DFT results

crystal  space group  case  theory  remark  surface energy σ [J m-2]
double perovskite NiMnIn$_{2}$O$_{6}$  -  (11-3) surface  r2SCAN meta-GGA  -  1.4
SrCdBi$_{2}$  I4/mmm, tetragonal  (103) surface  r2SCAN+rVV10  -  0.6
Pd$_{3}$Se$_{2}$  R32, rhombohedral  (10-14) surface  r2SCAN meta-GGA  -  0.7
NiCu$_{3}$  Pm-3m, cubic  (211) surface, treated as non-magnetic  r2SCAN meta-GGA  -  2.0
Sr$_{5}$Nb$_{2}$O$_{10}$  Cmc2$_{1}$, orthorhombic  (100) surface  r2SCAN meta-GGA  -  0.8
Fe$_{3}$AlSi$_{2}$  P4/mmm, tetragonal  (111) surface, treated as non-magnetic  r2SCAN meta-GGA  -  2.8
Ta$_{3}$NbB  Cmcm, orthorhombic  (151) surface  r2SCAN+rVV10  -  3.3
Hf$_{3}$MoZn$_{2}$  P-3m1, trigonal  (10-11) surface  r2SCAN meta-GGA  -  2.3
B2 ZrZn  -  (100) surface  r2SCAN meta-GGA  -  2.0
PbY$_{2}$Te$_{4}$  P2/m, monoclinic  (001) surface  r2SCAN meta-GGA  may be polar  0.6
orthorhombic CrVO$_{4}$  Cmcm, orthorhombic  (001) surface  r2SCAN meta-GGA  -  1.1
ordered V$_{3}$Ge$_{0.5}$Si$_{0.5}$  Pm-3, cubic  (321) surface  r2SCAN meta-GGA  -  2.5
KNi2Ga9  P6/mmm  (10-10) surface, no spin  r2SCAN meta-GGA  -  0.8
Hg$_{8}$In  I4/mmm, tetragonal  (321) surface  r2SCAN+rVV10  perhaps lowered by a distortion  0.5
Sc$_{2}$SiCl$_{2}$  R-3m, rhombohedral  (0001) surface  r2SCAN+D4  -  0.1
MgGe(BO$_{3}$)$_{2}$  R-3, rhombohedral  (10-14) surface  r2SCAN meta-GGA  -  1.0